First-principles data

Formula	Case	Theory	Remark	Result
AlN (wurtzite), B content 8.33% of cation sites	(0001) epitaxial film, biaxial strain of +1%, alloy modelled by one Al₄₄B₄N₄₈ SQS, spatially uniform P reversal passing through hexagonal BN-like layers	r²SCAN+rVV10	-	spontaneous polarization (half the charge switched along c) 134.3 μC/cm²; mean travel of the anions relative to the cations 1.131 Å; effective charge of an anion over its travel -2.99 e
Hf₀.₂₅Zr₀.₇₅O₂, polar orthorhombic phase (Pca21)	fully relaxed at zero stress, one Zr₂₄Hf₈O₆₄ special quasirandom structure, uniform switching path that exchanges the polar and spacer layers	r2SCAN	not checked against measurements	spontaneous polarization (half the charge switched along c) 51.8 μC/cm²
GaN (wurtzite), Sc content 25% of cation sites	(0001) epitaxial film, biaxial strain of +2%, alloy modelled by one Ga₃₆Sc₁₂N₄₈ SQS, spatially uniform P reversal passing through hexagonal BN-like layers	PBEsol	-	spontaneous polarization (half the charge switched along c) 111.7 μC/cm²
Al₀.₇₅Sc₀.₂₅N (wurtzite), Y content 16.7% of cation sites	(0001) epitaxial film, biaxial strain of -3%, alloy modelled by one Al₂₈Sc₁₂Y₈N₄₈ SQS, spatially uniform P reversal passing through hexagonal BN-like layers	PBEsol	-	spontaneous polarization (half the charge switched along c) 117.7 μC/cm²
Sc-doped wurtzite AlN with Sc on 41.7% of cation sites, confined to alternate (0001) planes	stress-free Al₂₈Sc₂₀N₄₈ supercell, coherent polarization reversal via the layered hexagonal structure	r²SCAN+rVV10	-	spontaneous polarization (half the charge switched along c) 111.2 μC/cm²; mean travel of the anions relative to the cations 1.122 Å; effective charge of an anion over its travel -2.95 e
AlN (wurtzite), Y content 16.7% of cation sites	(0001) epitaxial film, biaxial strain of +1%, alloy modelled by one Al₄₀Y₈N₄₈ SQS, spatially uniform P reversal passing through hexagonal BN-like layers	r²SCAN+rVV10	-	spontaneous polarization (half the charge switched along c) 114.9 μC/cm²; mean travel of the anions relative to the cations 1.101 Å; effective charge of an anion over its travel -3.01 e
wurtzite GaN with B on 16.7% of the cation sites	(0001) film at +1% biaxial strain, one quasi-random Ga40B8N48 cell, uniform polarization reversal through the layered hexagonal structure	PBEsol	-	spontaneous polarization (half the charge switched along c) 139.6 μC/cm²
AlN (wurtzite), Y content 4.17% of cation sites	0 GPa, one Al₄₆Y₂N₄₈ quasirandom supercell, spatially uniform +P to −P switching through P6_3/mmc	PBEsol	-	spontaneous polarization (half the charge switched along c) 130.4 μC/cm²
Al₀.₈₃Sc₀.₁₇N (wurtzite), Gd content 16.7% of cation sites	0 GPa, one Al₃₂Sc₈Gd₈N₄₈ quasirandom supercell, spatially uniform +P to −P switching through P6_3/mmc	LDA	-	spontaneous polarization (half the charge switched along c) 108.7 μC/cm²
wurtzite-type AlN	(0001) film with εxx = εyy = -1% in the film plane, all dipoles reversed together via the layered hexagonal structure	r²SCAN+rVV10	-	spontaneous polarization (half the charge switched along c) 139.8 μC/cm²; mean travel of the anions relative to the cations 1.210 Å; effective charge of an anion over its travel -2.95 e
wurtzite GaN with Sc on 16.7% of the cation sites	(0001) film at -1% biaxial strain, one quasi-random Ga40Sc8N48 cell, uniform polarization reversal through the layered hexagonal structure	LDA	-	spontaneous polarization (half the charge switched along c) 133.1 μC/cm²
wurtzite GaN with Sc on 8.33% of the cation sites	(0001) film at +3% biaxial strain, one quasi-random Ga44Sc4N48 cell, uniform polarization reversal through the layered hexagonal structure	PBEsol	-	spontaneous polarization (half the charge switched along c) 118.5 μC/cm²